With GGA-PBE, we obtain for Ni2Pt3Be3 in P4/mmm a formation energy from the elements of -0.45 eV atom⁻¹.
With r2SCAN with core polarisation, we obtain for NV⁻ in diamond at (−1.5, +1.5, 0)% strain, 3.55% ¹³C an isotropic hyperfine coupling of ¹³C at C1 of 152 MHz.
Calculations on a (101̄0)-oriented Li₂AcRh₃ surface in P6/mmm with r²SCAN yield a specific surface energy of 1.17 J m⁻².
With r²SCAN, we obtain for a (101)-oriented PrNiGe surface in Pnma (spin-restricted) a specific surface energy of 0.83 J m⁻².
Calculations on PtTeS in P31c with HSE yield a calculated energy band gap of 0.64 eV.
With r²SCAN, we obtain for ZrCoAs in Pnma (remark: the magnetic order is undecided) a total magnetic moment per atom of 0.00 μB per atom.
With PBE+U, we obtain for Pt(100)|NiO|NiO|MgO at +2% strain an E_vac − EF of 3.51 eV, an ordering energy of 72.8 meV, an in-plane stress of the film of -11.0 N/m and a work of separation W_sep of 0.738 J m⁻².
Calculations on c-BN:Be ([Be] = 10^18.78 cm⁻³, growth temperature 1700 °C, anion share 1) with our DFT code (r2SCAN) (remark: an upper limit) yield a log₁₀(compensating charge density/cm⁻³) of 12.
With r²SCAN, we obtain for HoThAl₄ in P6/mmm (remark: 4f levels left out) a calculated energy band gap of 0.00 eV.
Calculations on the (110) surface of Th3GeS2 in I4/mmm with GGA-PBE yield a workfunction of 2.86 eV.
Calculations on Ge: germanium with 1 B and 1 N added, and 3 Ge removed, in charge state −1, structure 1dbf1c with our DFT code (PBEsol) yield an E − E_start of -0.44 eV.
With a learned potential, on slabs that it relaxed and DFT didn't, we obtain for Hf2CH in P3m1 (face: (0 0 1)) a Wulff-averaged surface energy from slabs optimized by a machine learning interatomic potential without DFT relaxation of 1.96 J m⁻², an area fraction of the dominant facet family in the Wulff shape (MLIP-relaxed slabs, no DFT relaxation) of 72 %, an equilibrium crystal shape (ECS) flatness (slabs relaxed by ML potential, not DFT) of 1.32, an equilibrium morphology elongation (slabs optimised with an ML potential, not with DFT) of 1, a sphericity of the equilibrium crystal shape from slabs relaxed with a machine-learning potential rather than DFT of 0.84 and an area fraction of {001} facets in the Wulff shape (MLIP-relaxed slabs, no DFT relaxation) of 26 %.
Calculations on Sn in Al36Ga12N48 at −2% strain with our DFT code (r2SCAN, Freysoldt) yield a depth of the (+/−) level of 0.432 eV and a correlation energy U of the defect center of -0.148 eV.
Calculations on a (101̄7)-oriented Mg₂PoTe surface in R3̄m with r2SCAN+rVV10 yield a specific surface energy of 0.43 J m⁻².
With r2SCAN+rVV10, we obtain for GaTeCl in Pnnm an electron effective mass of 0.47 mₑ.
Calculations on LaCd3P3 in P63/mmc with HSE yield a calculated min. direct gap of 1.59 eV.
Calculations on LiYF4 in I41/a with an optimally tuned hybrid (PBE-based, with a spin-orbit correction) yield a calculated smallest vertical gap minus fundamental gap at the optimally tuned hybrid level of 0.00 eV.
Calculations on a (101̄7)-oriented Nd₄Ti₃O₁₂ surface in R3̄ with r²SCAN yield a specific surface energy of 1.22 J m⁻².
Calculations on Pb₂SnO₆ in P3̄1m with HSE yield a calculated energy band gap of 1.87 eV.
With r2SCAN+rVV10, we obtain for MoS₃ in P2₁/m a V/N of 20.6 Å^3/atom.
Calculations on Rh3Te in I4/mmm with GGA-PBEsol (remark: the magnetic order is undecided) yield a total magnetic moment per atom of 0.04 μB per atom.
With r²SCAN, we obtain for MgHf₂ZrN₄ in I4/mmm an elastic shear modulus of 184 GPa and a Young's modulus E of 443 GPa.
Calculations on K₂Na₃(N₃)₅ in C2/m with r2SCAN+rVV10 yield a total magnetic moment per atom of 0.00 μB per atom.
Calculations on YMgH₅ in P4/mmm with r²SCAN yield a total magnetic moment per atom of 0.00 μB per atom.
Calculations on Zn ZIF with Br at position 2 and H at 4 and 5 with our DFT code (rVV10) yield a static dielectric constant of 2.18, a density ρ of 1.41 g/cm^3 and a LCD of 10.6 Å.
With r2SCAN+rVV10, we obtain for B3 BeSe a V/N of 17.1 Å^3/atom.
With r²SCAN, we obtain for HfO2: polar orthorhombic HfO2 with 1 C, 1 Ti and 1 H added, and 1 Hf removed, in charge state +1, structure e1f27e an E − E_start of -0.26 eV.
Calculations on ThNH in Pnma with HSE yield a calculated min. direct gap of 3.46 eV.
With r²SCAN, we obtain for LaYSe2S in P21/m a total magnetic moment per atom of 0.00 μB per atom.
Calculations on aluminum-doped 4H-SiC with a doping concentration of 10^18.7 cm⁻³, grown at 1700 °C and anion share 1 with HSE06 defect energies in mass action (remark: in holes, at the solubility limit) yield a log₁₀ of the upper limit on doping in cm⁻³ of 18.47.
With GGA-PBE, we obtain for EuCo2P2 in I4/mmm a V/N of 15.4 Å^3/atom.
With VASP (PBE+U), we obtain for Ag(100)|MgO|MnO|MnO at −0.5% strain an E_vac − EF of 2.90 eV, an ordering energy of 78.2 meV and a work of separation W_sep of 0.410 J m⁻².